Calculated properties

At the HSE12s level, the (010) surface of La2ZnIrO6 (P21/c) (5.7 Å film) (remark: doubtful: this k-mesh is coarse for a metal) shows an ionisation energy of 5.63 eV.
At the LDA level, the (100) surface of FrK2NbO4 (I-42m) (16.2 Å film) shows an ionisation energy of 5.54 eV.
According to r²SCAN, the (100) surface of SrInN (P4/nmm) (5.8 Å film) has an ionisation energy of 3.55 eV.
At the r²SCAN level, a neutral Se vacancy (V_Se) in a sheet of mercuric selenide (32-atom cell) (remark: doubtful) shows an ionisation energy of 5.45 eV.
Experiment gives InSb (F-43m) an ionisation energy of 4.77 eV (photothreshold). At the GGA-PBEsol level, the (101) surface of InSb (P42/mnm) (12.0 Å film) shows an ionisation energy of 4.71 eV.
At the r²SCAN level, LiCaCoH6 (110) (#216) (9.4 Å film) shows an ionisation energy of 5.07 eV.
According to LDA, Cd2Hg2STe3 (11-20) (#160) (11.2 Å film) has an ionisation energy of 5.39 eV.
At the HSE level, the (100) surface of InGa3Al2N6 (C2) (14.4 Å film) shows an ionisation energy of 6.44 eV.
According to BEEF-vdW, B4P2AsSb (010) (#8) (8.4 Å film) has an ionisation energy of 5.54 eV.
At the r²SCAN level, the (110) surface of K3BAs2 (C2/c) (6.3 Å film) shows an ionisation energy of 3.01 eV.
At the LDA level, Cd3Zn2S2Te3 (100) (#44) (4.3 Å film) shows an ionisation energy of 5.29 eV.
At the r2SCAN+D3(BJ) level, the (11-20) surface of LiBa2CuP2 (P-6m2) (6.4 Å film) shows an ionisation energy of 3.04 eV.
At the TASK level, the (010) surface of MgPb3S3Se (Cm) (6.1 Å film) shows an ionisation energy of 4.69 eV.
According to HSE, La3Mn2N5 (100) (#71) (3.6 Å film) (remark: not the ground state) has an ionisation energy of 1.87 eV.
According to BEEF-vdW, Ca2CdSb2 (110) (#62) (7.7 Å film) has an ionisation energy of 4.14 eV.
According to LDA, Ga3AlN2As2 (010) (#8) (5.3 Å film) has an ionisation energy of 5.19 eV.